Ti2SnO6 (P42/mnm) / HSE06 / theoretical direct gap Eg^dir: 3.27 eV
BeZnTe2 (I-42d) / HSE06 / theoretical direct gap Eg^dir: 2.87 eV / theoretical Eg (with SOC): 2.50 eV
chalcopyrite-ordered Ga2SbAs / HSE06 / theoretical direct gap Eg^dir: 1.07 eV [experiment: GaAs0.5Sb0.5 (alloy, F-43m): band gap = 0.81 eV]
In2GeSe (I-42d) / HSE06 / theoretical direct gap Eg^dir: 0.42 eV